Computed values

According to DFT-PBE, PdCo5 (P-6m2) has a lattice constant a of 2.570 Å, a lattice constant c of 12.30 Å, a density of 9.463 g/cm³, a mean distance to the nearest neighbour of 2.471 Å, a shortest distance from Pd to its first shell of neighbours of 2.570 Å and a longest distance from Pd to its first shell of neighbours of 2.673 Å. At the vdW-DF-cx level, WMo3S8 (Imm2, #44) shows a calculated band gap of 0.77 eV. At the LDA (VWN) level, 2H-AlCuO2 (at 3 GPa) shows a mean electron effective mass of 0.67 m_e. According to DFT-PBEsol, L12 Pt3Ga (Pm-3m, #221) has a lowest optical phonon at the zone centre (negative if imaginary) of 94.49 cm⁻¹. At the DFT-PBE level, LiSbO2 (R-3m, #166) shows an elastic constant C44 of 19.94 GPa. At the DFT-PBEsol level, ZnGa6SiN8 (P-42m, #111) (remark: doubtful) shows a hole mass (harmonic mean over directions) of 0.502 m_e. At the PET-OMat-S (machine-learned potential) level, Zr4Bi5P3 (Pm, #6) shows a volume of 24.9 Å³/atom. According to WC, Ga3In3N4As2 (Cm, #8) has a calculated band gap of 0.00 eV. According to PBEsol+D3(BJ), Bi3SbTe6 (Pm, #6) (+3% biaxial strain in the (001) plane) (remark: doubtful: it includes the strain energy of another functional's geometry) has an energy relative to the unstrained cell of 20.33 meV/atom. According to LAK, InGa5PSb5 (Pmm2) has a calculated band gap of 0.48 eV. In experiments on CaF2 (Fm-3m), the smallest direct gap is 11.7 eV (fluorite, single crystal, Γ15-Γ1 interband transition, above exciton peak, reflection spectra). According to DFT-PBEsol, fluorite CaF2 has a calculated smallest direct gap of 7.508 eV. According to PBE+rVV10L, α-NaFeO2-type LiInSe2 (R-3m, #166) has an energy relative to the Pna21 structure of 44.58 meV/atom. According to DFT-PBEsol, TaNbC2 (P-6) (on the lattice of TaNbN2) has a density of states within about 0.4 eV of the Fermi level of 0.579 states/eV per atom. At the DFT-PBE level, In2NP (R3m, #160) shows a volume of 21.0 Å³/atom. At the DFT-PBEsol level, TiF2 (Fm-3m, #225) shows a formation energy of -2.71 eV/atom. According to DFT-PBEsol, InB2N3 (P3m1, #156) (-3.6% uniaxial strain along [0001]) has a mean electron effective mass of 0.49 m_e. At the r²SCAN+rVV10 level, ZrO2 (Pca21) (+1.6% uniaxial strain along [001]) shows a hole mass (harmonic mean over directions) of 1.975 m_e, an energy relative to the unstrained cell of 2.780 meV/atom and a uniaxial stress, positive in tension of 5.227 GPa. According to DFT-PBE, Ba2CuO2Te (P4/mmm, #123) (-0.5% uniaxial strain along [001]) has a volume of 22.8 Å³/atom. According to MACE-MPA-0 (machine-learned potential), a 2D sheet of SnZrS2Se2 has a formation energy of -0.83 eV/atom. At the PBE0@PBE level, HfZr3Se8 (P-4m2, #115) (remark: doubtful: the step to a band edge, which was taken from another method's bands, may not hold here) shows a calculated band gap of 1.76 eV. According to GFN1-xTB (tight binding), Al5InAs3P3 (P1, #1) (+1.2% uniaxial strain along [100]) has an energy relative to the unstrained cell of 0.795 meV/atom and a uniaxial stress, positive in tension of 0.944 GPa. At the DFT-PBEsol level, Ca2ZrSnO6 (P4/mmm, #123) shows a density of 4.812 g/cm³, a mean distance to the nearest neighbour of 2.180 Å, a lattice constant a of 4.065 Å, a lattice constant c of 8.062 Å and a mean distance from the Ca site to its 12 nearest neighbours of 2.867 Å. As measured, ZrS2 (P-3m1) has a = 3.66, c = 5.85 Å (C6 (CdI2 type), 298 K) and a density of 3.82 g/cm³ (pycnometry). According to PBE+D3(BJ), ZrS2 (P-3m1) has a lattice constant a of 3.634 Å, a lattice constant c of 5.717 Å, a density of 3.946 g/cm³, a mean distance to the nearest neighbour of 2.557 Å, a shortest distance from S to its first shell of neighbours of 2.557 Å and a longest distance from S to its first shell of neighbours of 2.557 Å. According to DFT-PBE, rock-salt GeS (Fm-3m) has a shear modulus (Hill average) of 49.25 GPa, a Young's modulus (Hill average) of 118.0 GPa, an elastic constant C11 of 172.6 GPa, an elastic constant C12 of 11.52 GPa and an elastic constant C44 of 35.05 GPa. At the DFT (r2SCAN) level, MgMnO2 (I4_1/amd, #141) shows a largest spin moment on one atom of 4.500 μB. According to DFT-PBEsol, SnWO5 (Cc, #9) (at 4 GPa) has a volume of 11.6 Å³/atom. According to DFT-PBE, ZrNF (F-43m, #216) has a mean electronic relative permittivity of 6.742. At the r²SCAN+D3(BJ) level, YSc2InN4 (I-4m2, #119) (remark: without LO-TO splitting) shows a highest zone-center phonon frequency of 529 cm-1. At the DFT-PBEsol level, LiNbO3-type InFeO3 (+1% biaxial strain in the (11-20) plane) (remark: not the ground state) shows a calculated band gap of 0.00 eV. In the lab, BN (P63/mmc) shows a formation enthalpy of -254.4 kJ/mol (hexagonal, 298 K). According to rev-vdW-DF2, h-BN (P63/mmc) has a formation energy of -1.35 eV/atom. At the DFT (LDA) level, a 2D sheet of TaTe2 shows a formation energy of -0.18 eV/atom. At the SevenNet-l3i5+D3(BJ) (machine-learned potential) level, Mg2ZnO3 (P-3m1) (-3.6% uniaxial strain along [0001]) shows a volume of 9.3 Å³/atom.